DFT results

Formula, Symmetry, System, Method, Largest persistent d-electron local moment in the paramagnet [μB], Largest equal-time local magnetic moment of any d shell [μB]
Sr₃NiPbO₆, #167, "S at the O position (SO), sublattice concentration 1/24", PBEsol+DMFT, 1.869, 1.908